Simulation summary

1. AlMg$_{4}$ (110) surface (space group Immm), top layer AlMg4, then AlMg4: DFT-r2SCAN surface energy 0.6 J/m²
2. RuMgO$_{4}$ (010) surface (space group P2/c), top layer 4 O, then 2 Ru: DFT-r2SCAN surface energy 0.8 J/m²
3. Ga2TiO5 (space group Cmcm), (011) surface, ending in half a plane of O over GaTiO: DFT-r2SCAN surface energy 0.8 J/m²
4. AlBaGeF (100) surface (space group P4/nmm), top layer AlBaGeF, then AlBaGeF: DFT-r2SCAN surface energy 0.7 J/m²
5. CoVGe (210) surface (space group Pnma), top layer Ge, then V: DFT-r2SCAN surface energy 1.9 J/m²
6. CrBiO$_{4}$F (001) surface (space group C2/m), top layer O, then CrO: DFT-r2SCAN surface energy 0.3 J/m²
7. RuMnO$_{4}$ (100) surface (space group I4$_{1}$md), top layer O, then MnRuO$_{2}$: DFT-r2SCAN surface energy 1.1 J/m²
8. InTiZr$_{2}$N (110) surface (space group P4/mmm), top layer half a plane of Zr, then TiInN: DFT-r2SCAN surface energy 2.1 J/m²
9. wurtzite MgSe (space group P63mc), (21-30) surface, ending in MgSe over MgSe: r2SCAN+rVV10 surface energy 0.6 J/m²
10. zircon-type ScAsO$_{4}$ (110) surface (space group I4$_{1}$/amd), top layer 2 O, then ScAs: DFT-r2SCAN surface energy 1.0 J/m²
11. ZnPt$_{2}$LaSi (112) surface (space group P4/nmm), top layer Si, then Pt: DFT-r2SCAN surface energy 1.1 J/m²
12. beta-VO(SO4) (space group Pnma), (100) surface, ending in O (out of O3S) over O, V, O2S (out of O3S), O, O and O3S: r2SCAN+U surface energy 0.6 J/m²
13. SrCuV2O7 (space group Pnma), (100) surface, ending in O over O and V: DFT-r2SCAN surface energy 0.5 J/m²
14. V$_{2}$Sc$_{2}$O$_{7}$ (100) surface (space group P$\bar{1}$), top layer O, then O and Sc: r2SCAN+U surface energy 1.1 J/m²
15. Zn$_{3}$MgTe$_{4}$ (102) surface (space group I$\bar{4}$2m), top layer Zn3MgTe4, then Zn3MgTe4: r2SCAN+rVV10 surface energy 0.4 J/m²
16. alpha-Ti$_{3}$SiC$_{2}$ (10$\bar{1}$2) surface, top layer half a plane of Si$_{2}$C$_{2}$, then Ti: DFT-r2SCAN surface energy 2.6 J/m²
17. InSiSe$_{3}$ (10$\bar{1}$3) surface (space group P$\bar{3}$1m), top layer Se, then Se, half a plane of Si, Se, In, Se and Se: r2SCAN+rVV10 surface energy 0.3 J/m²
18. Sn$_{2}$RuLa$_{5}$ (110) surface (space group Pbam), top layer half a plane of La, then Sn: DFT-r2SCAN surface energy 1.0 J/m²
19. Heusler ScPd2In (space group Fm-3m), (110) surface, ending in ScPd2In over ScPd2In: DFT-r2SCAN surface energy 1.3 J/m²
20. antifluorite Mg$_{2}$C (110) surface, top layer Mg$_{2}$C, then Mg$_{2}$C: DFT-r2SCAN surface energy 1.5 J/m²
21. Hg$_{3}$MgTe$_{4}$ (110) surface (space group Pmn2$_{1}$), top layer MgTe, then HgTe: r2SCAN+rVV10 surface energy 0.3 J/m²
22. VTaO$_{5}$ (101) surface (space group P4/n), top layer O, then half a plane of O and O: DFT-r2SCAN surface energy 0.8 J/m²
23. Cu$_{2}$Mg$_{2}$Sr$_{3}$As$_{4}$ (01$\bar{1}$1) surface (space group P$\bar{3}$m1), top layer Sr (out of SrAs), then Cu, As (out of SrAs) and As: DFT-r2SCAN surface energy 0.9 J/m²
24. InNbHf$_{2}$ (100) surface (space group P4/mmm), top layer half a plane of Hf, then NbIn: DFT-r2SCAN surface energy 2.1 J/m²